Simulation summary

Q: What does DFT (PBEsol) give for the (010) face of InGaAlN₃ in Cm (slab thickness = 6.5 Å)?
A: The mean distance to the nearest neighbour is 1.891 Å, the distance between the film's outermost nuclei is 5.019 Å and the shortest distance between two atoms is 1.795 Å.

Q: What does DFT (PBE) give for the (112̄0) face of CuMnSe₂ in R3̄m (slab thickness = 7.4 Å)?
A: The mean distance to the nearest neighbour is 2.385 Å, the distance between the film's outermost nuclei is 6.150 Å and the shortest distance between two atoms is 2.300 Å.

Q: What does DFT (PBEsol) give for the (110) surface of NbTaMo2 in Fm-3m (4.5 Å film)?
A: The mean distance to the nearest neighbour is 2.631 Å, the distance between the film's outermost nuclei is 2.158 Å and the shortest distance between two atoms is 2.630 Å.

Q: What does DFT (PBE) give for the (111) surface of PbF2 in Fm-3m (6.9 Å film)?
A: The mean distance to the nearest neighbour is 2.438 Å and the distance between the film's outermost nuclei is 4.691 Å.

Q: What does r2SCAN+D3(BJ) give for a 2D form of ZnPS₃ in C2/m (thickness 1 layer)?
A: The mean distance to the nearest neighbour is 2.128 Å, the height between the outermost atoms is 3.197 Å and the lattice constant a is 5.937 Å.

Q: What does DFT (PBE) give for the (010) face of Bi₂Sb₂Se₃Te₃ in Cm (slab thickness = 4.2 Å)?
A: The mean distance to the nearest neighbour is 2.695 Å, the distance between the film's outermost nuclei is 5.838 Å and the shortest distance between two atoms is 2.584 Å.

Task: estimate the DFT (PBE) result for a 2D form of Mo₄Se₄Te₃S.
Answer: mean distance to the nearest neighbour 2.586 Å, height between the outermost atoms 3.760 Å, lattice constant a 6.638 Å, lattice constant b 12.31 Å, mean distance from Te to its 3 nearest neighbours 2.822 Å and mean distance from S to its 3 nearest neighbours 2.544 Å

Q: What does DFT (r2SCAN) give for the (112̄0) face of Al₂PAs in R3m (slab thickness = 5.9 Å)?
A: The mean distance to the nearest neighbour is 2.360 Å, the distance between the film's outermost nuclei is 4.454 Å and the shortest distance between two atoms is 2.311 Å.

Q: What does DFT (r2SCAN) give for the (110) face of HfTiN₂ in P4/mmm (slab thickness = 6.6 Å)?
A: The mean distance to the nearest neighbour is 2.132 Å, the distance between the film's outermost nuclei is 4.539 Å and the shortest distance between two atoms is 2.007 Å.

Task: estimate the DFT (PBEsol) result for the (112̄0) face of rhombohedral GeSe in R3m (slab thickness = 15.7 Å).
Answer: mean distance to the nearest neighbour 2.593 Å, distance between the film's outermost nuclei 13.74 Å and shortest distance between two atoms 2.533 Å

Task: estimate the DFT (PBE) result for the (11-20) surface of LiCl in P63mc (7.9 Å film).
Answer: mean distance to the nearest neighbour 2.319 Å, distance between the film's outermost nuclei 6.018 Å and shortest distance between two atoms 2.292 Å

Q: What does DFT (PBEsol) give for the (112̄0) face of CuPt-ordered GaAlAs₂ (slab thickness = 14.0 Å)?
A: The mean distance to the nearest neighbour is 2.440 Å, the distance between the film's outermost nuclei is 12.51 Å and the shortest distance between two atoms is 2.419 Å.

Q: What does DFT (PBE) give for the (001) face of Sc₄InN₅ in I4/m (slab thickness = 4.5 Å)?
A: The mean distance to the nearest neighbour is 2.165 Å, the distance between the film's outermost nuclei is 2.520 Å and the shortest distance between two atoms is 2.132 Å.

Q: What does DFT (PBE) give for the (112̄0) face of CrSi in P6₃/mmc (slab thickness = 6.2 Å) (remark: doubtful)?
A: The mean distance to the nearest neighbour is 2.171 Å, the distance between the film's outermost nuclei is 4.449 Å and the shortest distance between two atoms is 1.912 Å.

Task: estimate the DFT (PBE) result for the (001) surface of C54 TiGe2 in Fddd (6.6 Å film).
Answer: mean distance to the nearest neighbour 2.651 Å, distance between the film's outermost nuclei 4.593 Å and shortest distance between two atoms 2.581 Å

Task: estimate the DFT (PBE) result for the (10-10) surface of GaNbC2 in P63mc (11.9 Å film).
Answer: mean distance to the nearest neighbour 1.993 Å, distance between the film's outermost nuclei 11.06 Å and shortest distance between two atoms 1.852 Å

Q: What does DFT (PBEsol) give for the (010) face of TiIrO₄ in P2₁/c (slab thickness = 6.9 Å)?
A: The mean distance to the nearest neighbour is 1.875 Å, the distance between the film's outermost nuclei is 6.677 Å and the shortest distance between two atoms is 1.811 Å.

Q: What does DFT (r2SCAN) give for the (001) face of HfTa₂Si₆ in C222 (slab thickness = 13.3 Å)?
A: The mean distance to the nearest neighbour is 2.576 Å, the distance between the film's outermost nuclei is 11.23 Å and the shortest distance between two atoms is 2.550 Å.

Q: What does DFT (PBEsol) give for the (100) face of PbSn₃O₈ in Cmmm (slab thickness = 3.4 Å)?
A: The mean distance to the nearest neighbour is 2.055 Å, the distance between the film's outermost nuclei is 2.641 Å and the shortest distance between two atoms is 2.039 Å.

Task: estimate the DFT (PBEsol) result for the (112̄0) face of In₃PAs₂ in P3m1 (slab thickness = 6.4 Å).
Answer: mean distance to the nearest neighbour 2.581 Å, distance between the film's outermost nuclei 4.841 Å and shortest distance between two atoms 2.515 Å

Task: estimate the DFT (PBEsol) result for the (010) face of CdZn₃O₄ in Cm (slab thickness = 6.6 Å).
Answer: mean distance to the nearest neighbour 1.934 Å, distance between the film's outermost nuclei 5.338 Å and shortest distance between two atoms 1.861 Å

Task: estimate the DFT (PBE) result for the (001) surface of rutile VO2 in P42/mnm (4.3 Å film).
Answer: mean distance to the nearest neighbour 1.808 Å, distance between the film's outermost nuclei 2.756 Å and shortest distance between two atoms 1.797 Å

Task: estimate the DFT (PBEsol) result for the (001) surface of RbSO2F in P21/m (13.6 Å film).
Answer: mean distance to the nearest neighbour 1.829 Å, distance between the film's outermost nuclei 11.79 Å and shortest distance between two atoms 1.478 Å

Task: estimate the DFT (PBEsol) result for a film, in (100) orientation, of CaPd₂As₂ (about 9 Å thick, orientation given in the ordered crystal's axes, with silicon in place of the outermost arsenic).
Answer: mean distance to the nearest neighbour 2.546 Å, height between the outermost atoms 6.574 Å and distance from a replaced site to the nearest atom of the rest of the film 2.398 Å

Q: What does rev-vdW-DF2 give for a sheet of TlI in Cmcm (1 layer)?
A: The mean distance to the nearest neighbour is 3.299 Å, the height between the outermost atoms is 3.480 Å and the lattice constant a is 4.927 Å.

Task: estimate the DFT (PBEsol) result for a (100) film of Y3Au2 (about 8 Å thick, with Pt for the outermost Au).
Answer: mean distance to the nearest neighbour 2.828 Å, height between the outermost atoms 6.619 Å and distance from a replaced site to the nearest atom of the rest of the film 2.797 Å

Q: What does DFT (PBE) give for the (112̄0) face of LuY₂Ni₃Sb₃ in P3m1 (slab thickness = 6.7 Å)?
A: The mean distance to the nearest neighbour is 2.646 Å, the distance between the film's outermost nuclei is 4.753 Å and the shortest distance between two atoms is 2.576 Å.

Q: What does DFT (PBEsol) give for the (100) face of TaWMo in Fmm2 (slab thickness = 6.4 Å)?
A: The mean distance to the nearest neighbour is 2.588 Å, the distance between the film's outermost nuclei is 4.788 Å and the shortest distance between two atoms is 2.541 Å.

Q: What does DFT (PBE) give for the (112̄0) face of SnGe₂SeTe₂ in P3m1 (slab thickness = 8.4 Å)?
A: The mean distance to the nearest neighbour is 2.744 Å, the distance between the film's outermost nuclei is 6.598 Å and the shortest distance between two atoms is 2.642 Å.

Q: What does DFT (PBEsol) give for the (110) face of L10 NiCu in P4/mmm (slab thickness = 10.5 Å)?
A: The mean distance to the nearest neighbour is 2.440 Å, the distance between the film's outermost nuclei is 8.729 Å and the shortest distance between two atoms is 2.404 Å.

Task: estimate the DFT (PBEsol) result for the (010) face of PdCuSn₂ in Pnnm (slab thickness = 7.0 Å).
Answer: mean distance to the nearest neighbour 2.595 Å, distance between the film's outermost nuclei 5.284 Å and shortest distance between two atoms 2.584 Å

Task: estimate the DFT (PBEsol) result for the (11-20) surface of HfZrCN in R3m (9.7 Å film).
Answer: mean distance to the nearest neighbour 2.189 Å, distance between the film's outermost nuclei 8.073 Å and shortest distance between two atoms 2.113 Å